DFT results

r2SCAN run on ordered Mg1.5Hg0.5Rh in P4/mmm finished: plasma energy in r2SCAN = 5.21 eV, resistivity at 300 K of a square wire 8 nm wide in r2SCAN = 20.8 μΩ cm, phonon-limited resistivity at 77 K by Ziman's formula in r2SCAN = 1.43 μΩ cm, rise of the phonon-limited resistivity with temperature at 300 K = 0.35 % per K, Drude lifetime of the electrons at 300 K in r2SCAN = 23.7 fs, ratio of the highest to the lowest resistivity by direction in r2SCAN = 1.39